DFT (r2SCAN) gives an In atom (neighbours O at 2.01, 2.04, 2.11 and 2.12 Å; nearest metal Ga at 3.05 Å; 2.68 Å from the defect) at an O vacancy (charge +1; the missing O was bonded to 1 In, 2 Ga and 1 Zn; nearest metals Ga at 1.8 Å, Ga at 1.9 Å, In at 2.7 Å, Zn at 2.9 Å and Zn at 3.7 Å) in amorphous InGaZnO4 with a low mass density of 5.24 g cm⁻³ (remark: not checked against measurements; a learned potential made the glass; this method's Ga and In couplings were 30 to 70% too small in two measured radicals; the isotropic part lacks core polarization; this form is never the stable one in HSE06) an a_iso(¹¹⁵In) of -70.4 MHz, a principal hyperfine parameter Aii of ¹¹⁵In (smallest in magnitude) of -66.8 MHz, an A_mid(¹¹⁵In) (hyperfine principal value of intermediate magnitude) of -71.3 MHz and a principal value of A(¹¹⁵In) with the largest magnitude of -73.0 MHz.